Calculated properties

When Nb on Ga's site in wurtzite GaN (P63mc) is calculated with DFT-HSE06, the ZPL energy for hole capture by the +1 charge state is 2.37 eV, the E_rel (h⁺ capture at q = +1) is 0.65 eV, the mean phonon energy Eph for capture of a hole by the +1 charge state is 83 meV, the HR factor S, lower limit (h⁺ capture, charge state +1) is 7.8, the classical activation barrier to radiationless hole capture at a centre of charge +1 is 1.15 eV and the peak photon energy emitted if hole capture by the +1 charge state is radiative is 1.72 eV.